First-principles data

Compound	Symmetry	Case	Method	Remark	Result	measured
TiMo3Ga2C2	P3m1	-	mBEEF	-	D(E) averaged from about 0.4 eV below to about 0.4 eV above E<sub>F</sub> 0.467 states/eV per atom	-
Rb2KAs	Cmcm	-	PBEsol	-	D(E) averaged from about 0.4 eV below to about 0.4 eV above E<sub>F</sub> 0.789 states/eV per atom	-
cubic TiRuRhAl	F-43m	Zn incorporated on the Al sublattice, sublattice concentration 1/8	HSE06	-	D(E) averaged from about 0.4 eV below to about 0.4 eV above E<sub>F</sub> 0.177 states/eV per atom	-
tetragonal MgNbGa<sub>2</sub>	P4/mmm	neutral vacancy on the Mg sublattice, 32-atom simulation cell	HISS	-	D(E) averaged from about 0.4 eV below to about 0.4 eV above E<sub>F</sub> 0.305 states/eV per atom	-
tetragonal CuCr<sub>2</sub>Te<sub>4</sub>	I4<sub>1</sub>/amd	-	HSE06	-	D(E) averaged from about 0.4 eV below to about 0.4 eV above E<sub>F</sub> 0.237 states/eV per atom; spin polarization ratio near the Fermi energy 18.09 %; maximum local spin moment 3.357 Bohr magnetons	CuCr2Te4 (spinel, Fd-3m): ordered moment 3.1118 μB (for Cr, 4.2 K, B site)
Ti2TaNbC2	P3m1	neutral Nb interstitial, 48-atom cell	HSE06	-	D(E) averaged from about 0.4 eV below to about 0.4 eV above E<sub>F</sub> 0.458 states/eV per atom	-
ZrTi6Si4	R-3m	-	r2SCAN	-	D(E) averaged from about 0.4 eV below to about 0.4 eV above E<sub>F</sub> 0.915 states/eV per atom	-
Pd3NiSe8	C2/m	S substituting for Se (site 2 of 3), 1 in 24	r2SCAN+rVV10	-	D(E) averaged from about 0.4 eV below to about 0.4 eV above E<sub>F</sub> 0.385 states/eV per atom	-
triclinic Y<sub>3</sub>Rh<sub>4</sub>In<sub>7</sub>	P-1	-	r2SCAN+SOC	-	D(E) averaged from about 0.4 eV below to about 0.4 eV above E<sub>F</sub> 0.531 states/eV per atom	-
monoclinic Zr<sub>4</sub>GeP<sub>2</sub>	P2<sub>1</sub>/m	neutral interstitial H atom, 28-atom simulation cell	r2SCAN	-	D(E) averaged from about 0.4 eV below to about 0.4 eV above E<sub>F</sub> 0.426 states/eV per atom	-
tetragonal Ca<sub>2</sub>RhPt<sub>3</sub>Ga<sub>4</sub>	P-4m2	-	PBEsol	-	D(E) averaged from about 0.4 eV below to about 0.4 eV above E<sub>F</sub> 0.408 states/eV per atom	-
Hf2AsP	R-3m	Zr substituting for Hf, 1 in 32	SOGGA	-	D(E) averaged from about 0.4 eV below to about 0.4 eV above E<sub>F</sub> 0.389 states/eV per atom	-
orthorhombic Ag<sub>6</sub>Au<sub>2</sub>Al	Immm	-	vdW-DF2	-	D(E) averaged from about 0.4 eV below to about 0.4 eV above E<sub>F</sub> 0.300 states/eV per atom; alloy formation enthalpy from the I4/mmm parent compounds Ag<sub>8</sub>Al and Au<sub>8</sub>Al -37.78 meV/atom	-
MgScPdNi	F-43m	neutral Pd-on-Ni antisite, 32-atom cell	LDA	-	D(E) averaged from about 0.4 eV below to about 0.4 eV above E<sub>F</sub> 0.613 states/eV per atom	-
tetragonal Ca<sub>2</sub>Ru<sub>3</sub>CoGe<sub>4</sub>	P-4m2	neutral Co on the Ru site (site 2 of 3), 30-atom simulation cell	r2SCAN	-	D(E) averaged from about 0.4 eV below to about 0.4 eV above E<sub>F</sub> 0.522 states/eV per atom	-
orthorhombic Ni<sub>6</sub>InPdSn<sub>3</sub>Sb	Pmm2	-	vdW-DF2	-	D(E) averaged from about 0.4 eV below to about 0.4 eV above E<sub>F</sub> 0.714 states/eV per atom; alloy formation enthalpy from the Pmm2 parent compounds Ni<sub>6</sub>In<sub>2</sub>Sn<sub>3</sub>Sb and Ni<sub>6</sub>Pd<sub>2</sub>Sn<sub>3</sub>Sb -6.582 meV/atom	-
triclinic Y<sub>4</sub>Ni<sub>2</sub>InSn<sub>4</sub>	P-1	-	SOGGA11	-	D(E) averaged from about 0.4 eV below to about 0.4 eV above E<sub>F</sub> 0.478 states/eV per atom	-
Ti2NbTa2C5	R-3m	W substituting for Ti, 1 in 8	r2SCAN+D3(BJ)-ATM	-	D(E) averaged from about 0.4 eV below to about 0.4 eV above E<sub>F</sub> 0.298 states/eV per atom	-
hexagonal RbAmCO<sub>5</sub>	P6<sub>3</sub>/mmc	-	PBEsol+SOC	doubtful	D(E) averaged from about 0.4 eV below to about 0.4 eV above E<sub>F</sub> 0.472 states/eV per atom	-
NbCr2Pd9	P4/mmm	neutral Pd-on-Nb antisite, 48-atom cell	EV93	-	D(E) averaged from about 0.4 eV below to about 0.4 eV above E<sub>F</sub> 1.033 states/eV per atom; spin polarization ratio near the Fermi energy 40.80 %; total spin moment per cell 24.21 Bohr magnetons; maximum local spin moment 3.203 Bohr magnetons	-
trigonal Mg<sub>3</sub>Y<sub>3</sub>PtCuAl	P3	neutral interstitial Y, 27-atom simulation cell	HISS	-	D(E) averaged from about 0.4 eV below to about 0.4 eV above E<sub>F</sub> 0.450 states/eV per atom	-
orthorhombic Zr<sub>3</sub>AlN	Cmcm	-	HSE06	-	D(E) averaged from about 0.4 eV below to about 0.4 eV above E<sub>F</sub> 0.416 states/eV per atom	-
monoclinic Ga<sub>8</sub>P<sub>4</sub>AsNSb<sub>2</sub>	Cm	-	r2SCAN	-	D(E) averaged from about 0.4 eV below to about 0.4 eV above E<sub>F</sub> 0.086 states/eV per atom; alloy formation enthalpy from the P3m1 parent compounds Ga<sub>4</sub>P<sub>2</sub>AsSb and Ga<sub>4</sub>P<sub>2</sub>NSb -5.551 meV/atom	-
tetragonal Ag<sub>5</sub>Cu<sub>4</sub>	I4/mmm	-	vdW-DF-cx	-	D(E) averaged from about 0.4 eV below to about 0.4 eV above E<sub>F</sub> 0.298 states/eV per atom	-